Calculated properties

Calculations on a (11-20)-oriented rhombohedral zinc metasilicate surface in #160 (slab thickness = 9.4 Å) with hybrid DFT (HSE06) yield an ionization potential of 7.98 eV.